Computed values

When PbRh₂Gd (Fm3̄m) is calculated with DFT-r2SCAN, the net magnetic moment is 1.97 μB per atom.
When V₂PuO₇ (Cmc2₁) is calculated with DFT-r2SCAN (remark: the magnetic order is undecided), the largest atomic moment is 3.56 μB, the magnetisation is 0.39 T and the lead of parallel spins over the best other order is 0.0 meV per magnetic atom.